Calculated properties

* fcc Au(100) deposited on cubic GaN(110), coincidence cell 2: r2SCAN+rVV10 with HSE06 band edges (remark: this method failed a lab check: a barrier's change between two metals on one substrate) Schottky barrier Φ_n 1.13 eV, Schottky barrier Φ_p 1.87 eV [measured: Au on GaN: Schottky barrier for electrons = 1.05 eV (28 nm Au film, C-V), Schottky barrier for holes = 1.9 eV (chemically cleaned, air-exposed surface, SXPS)]
* Os contact to CdSe(10-10): r2SCAN with HSE06 band edges (remark: this method failed a lab check: a barrier's change between two contacts on one III–V crystal; this method failed a lab check: a barrier's change between two nitrides or other such compounds on Si or Ge) Schottky barrier Φ_n -0.451 eV, Schottky barrier Φ_p 1.87 eV
* Nb2O5/GaN: r2SCAN with hybrid band edges (remark: a learned potential made the glass; this method failed a lab check: barrier for electrons) CBM of Nb2O5 relative to GaN 0.726 eV
* 1L TiS3 in contact with VS2: r2SCAN+rVV10 with HSE06 band edges (remark: this method failed a lab check: a barrier's change between two contacts, against spectra) Schottky barrier Φ_n 0.830 eV, Schottky barrier Φ_p 0.285 eV
* monolayer GaSe on Ag(110): r2SCAN+rVV10 with HSE06 band edges (remark: this method failed a lab check: a barrier's change between two contacts, against spectra) Schottky barrier Φ_n 0.529 eV, Schottky barrier Φ_p 2.46 eV
* 1T'-MoTe2(001) deposited on cubic Li2Te(110), coincidence cell 2: r2SCAN+rVV10 with HSE06 band edges (remark: this method failed a lab check: a barrier's change between two metals on one substrate) Schottky barrier Φ_n 2.11 eV, Schottky barrier Φ_p 0.808 eV
* 1L PtSe2 in contact with VS2: r2SCAN+rVV10 with HSE06 band edges (remark: this method failed a lab check: a barrier's change between two contacts, against spectra) Schottky barrier Φ_n 1.21 eV, Schottky barrier Φ_p 0.533 eV
* 1L PtS2 in contact with Cu(111): r2SCAN+rVV10 with HSE06 band edges (remark: this method failed a lab check: a barrier's change between two contacts, against spectra) Schottky barrier Φ_n 1.01 eV, Schottky barrier Φ_p 1.64 eV
* cubic Fe(110) deposited on rhombohedral B6P(0001), coincidence cell 3: r2SCAN+rVV10 with HSE06 band edges (remark: this method failed a lab check: a barrier's change between two metals on one substrate) Schottky barrier Φ_n 1.21 eV, Schottky barrier Φ_p 1.99 eV
* Ho contact to SiGe(001): r2SCAN with HSE06 band edges (remark: 4f levels left out) Schottky barrier Φ_n 0.290 eV, Schottky barrier Φ_p 0.745 eV
* hexagonal NbN(10-11) deposited on hexagonal MgTe(10-10): r2SCAN+rVV10 with HSE06 band edges (remark: this method failed a lab check: a barrier's change between two metals on one substrate) Schottky barrier Φ_n 1.21 eV, Schottky barrier Φ_p 1.91 eV
* Pt on Ge(110): r2SCAN with HSE06 band edges Schottky barrier Φ_n 0.622 eV, Schottky barrier Φ_p 0.0304 eV [measured: Pt on Ge: Schottky barrier for electrons = 0.58 eV (n-type, I-V)]